{"compound": "ScAl", "space_group": "Pm-3m", "system": "vacancy-assisted vanadium migration, occupying the Sc lattice site, associated with a missing Sc atom", "method": "optB86b-vdW on r²SCAN geometries", "remark": "not checked against measurements; the whole cell distorts, so it may depend on the cell's size; an upper bound; activation energies built on it missed their lab check", "barrier to long-range 3D migration [eV]": 1.50, "highest transition-state energy among the impurity hops, referenced to the ground-state impurity–vacancy complex [eV]": 1.50}
{"compound": "Al3Sc", "space_group": "Pm-3m", "system": "interstitial Br, Br takes a site of Al and pushes that atom out, under 1 bar of Br2, if no compound forms", "method": "r²SCAN", "remark": "not checked against measurements", "common logarithm of the equilibrium Br-to-host atom ratio in solid solution at 100 °C": -61.4, "common logarithm of the equilibrium Br-to-host atom ratio in solid solution at 400 °C": -35.7, "common logarithm of the equilibrium Br-to-host atom ratio in solid solution at 800 °C": -23.7}
{"compound": "In-Ga-Zn oxide (amorphous, 1:4:1 metal atomic ratio)", "system": "Ga atom (with a share of the trapped electrons; neighbours O at 1.96, 2.04, 2.07 and 2.17 Å; nearest metal Ga at 2.87 Å; 1.81 Å from the defect) at an O vacancy holding one H (charge -1; as H on metal; the missing O was bonded to 1 In and 2 Ga; nearest metals In at 1.8 Å, Ga at 1.8 Å, Ga at 2.4 Å, Ga at 3.2 Å and Ga at 3.3 Å)", "method": "r²SCAN ΔSCF", "remark": "not checked against measurements; a learned potential made the glass; metals trap two of the electrons, and in HSE06 such forms are almost never as stable as charge +1; without the cell's charged background, about 0.2 eV higher per unit of positive charge", "Ga 2p core-level binding energy shift relative to the Ga average in the defect-free film [eV]": -0.43}
{"compound": "AlMe2(OiPr) adsorbed on bare GaAs(110)", "system": "intact molecule, surface coverage 0.74 nm^-2", "method": "HSE06-D3//r²SCAN+rVV10", "remark": "the same calculation in r2SCAN+rVV10 missed its lab check; counts from the monomer, though the vapour can be largely dimers", "adsorption energy E_ads (negative = exothermic) [eV]": -1.97}
{"compound": "the gas-phase reaction LaCp2(SMe) → LaCp2 + SMe", "method": "PBE0-D3(BJ)", "remark": "not checked against measurements", "reaction entropy change at 298 K, 1 bar [J/(mol K)]": 168}
{"compound": "bare Al(111) surface", "system": "ordered monolayer of the carboxylic acid C7H6O2 (R-COOH → RCOO* + ½ H2, R = phenyl), Γ = 4.15 molecules nm⁻², 2/cell", "method": "optB88-vdW on rev-vdW-DF2 geometries", "remark": "not checked against measurements; a thicker slab binds a little more weakly", "monolayer formation energy per molecule from the uncoated substrate and the vapor (negative values favorable) [eV]": -2.40}
{"compound": "GaAs (F-43m) with Ti on 3.12% of the Ga sites (6.9×10²⁰ cm⁻³)", "system": "periodic array of neutral dopants, at the undoped r2SCAN lattice, site symmetry -42m, no spin-orbit coupling", "method": "LAK on r²SCAN geometries", "remark": "not checked against measurements; another form is close in energy, and other methods may prefer it", "energy of the L-point electron valley measured from the conduction-band edge, without doping [eV]": 0.269, "doping-induced shift of the L valley relative to the conduction band edge [eV]": -0.032}
{"compound": "out-diffusion of sulfur at the (110) face of tantalum", "system": "1.6 S atoms/nm², from the lowest-energy site at a depth of 2.15–4.3 Å to the lowest-energy site within 2.15 Å below the surface", "method": "BEEF-vdW on rescaled rev-vdW-DF2 geometries", "remark": "not checked against measurements; the saddle leads to a state with a displaced host atom", "E_a (overall, without ZPE) [eV]": 1.58}
{"compound": "fluorinated (111)-oriented slab of bixbyite Y2O3 with 3.1 × 10¹⁴ fluorine atoms per cm²", "system": "reaction Y* + F* + SiH4(g) → YH* + SiH3F(g) at a top Y atom (originally bonded to 3 O and 3 F), surface area of 1.94 nm² per cell", "method": "RPBE//r²SCAN+rVV10", "remark": "not checked against measurements", "reaction energy for uptake of the ligand [eV]": 1.21}
{"compound": "the reaction MoCp(CO)2(NO)* → MoCp(CO)(NO)* + CO* on Mo(110) precovered with 9.1 CO per nm²", "system": "1.75 nm² cell", "method": "optB88-vdW//rev-vdW-DF2", "remark": "the same calculation in rev-vdW-DF2 missed its lab check on clean surfaces' barriers; an adsorbed state may be short-lived; the barrier may be too high, as the path starts above the reactants' lowest state", "energy barrier for the surface reaction from the adsorbed initial state [eV]": 1.61}
{"compound": "h-boron nitride", "system": "boron vacancy, N↑ − N↓ equivalent to 1 μB at q = -2 and 0 μB at q = -3, higher-lying local minimum at q = -3", "method": "HSE06", "remark": "an unsure charge correction", "mass-weighted lattice relaxation ΔQ between the -2 and -3 charge states [amu^½ Å]": 2.17, "largest atomic displacement between the -2 and -3 charge states [Å]": 0.35}
{"compound": "bilayer of BiTeCl (Te-Bi-Cl from the bottom) in AbC AcB stacking", "system": "registry given bottom first, anions in caps", "method": "r²SCAN+rVV10", "remark": "not checked against measurements", "electrostatic potential difference (vacuum above minus vacuum below) [mV]": -1923.9, "electron transfer from the bottom layer to the top layer [×10¹² cm⁻²]": -1.41}